Simulation summary

Zn2Cr2O7 in Cm | r2SCAN+U | bulk over shear modulus 2.79 | longitudinal sound speed 6.13 km/s | transverse sound speed 3.02 km/s | mean sound speed 3.39 km/s | Debye temperature 440 K | minimum lattice thermal conductivity 1.3 W/(m K)
TlCeBr6 in R-3 | r2SCAN+rVV10 | net moment 0.12 μB/atom
BaCaBi4O8 in R3m | r2SCAN | quadrupole coupling size (Ca) 2.10 MHz | highest NQR line (Ca) 0.451 MHz
monoclinic Cs2Sb3O8 in C2/m, no. 12 | r2SCAN | nearest neighbours (Sb–O) 1.99 Å | nearest neighbours (Cs–O) 2.95 Å